Simulation summary

[SCAN+rVV10] In7P4As2Sb (Imm2), substitutional Cd impurity at the In site (site 6 of 7), substitution level 1/14: calculated HOMO-LUMO energy gap ΔE_HL = 0.000 eV
[OFR2] CaAuCu4 (F-43m): electronic density of states near the Fermi level (within about 0.4 eV) = 0.409 states/eV per atom
[SevenNet-l3i5 (machine-learned potential)] C15 NbCo2, substitutional La impurity at the Nb site, substitution level 1/8: substitution energy = 0.8 eV
[r2SCAN-L] Ta4MoSe10 (Cm), Bi substituting for Ta (site 3 of 4), 1 in 12: electronic density of states near the Fermi level (within about 0.4 eV) = 0.497 states/eV per atom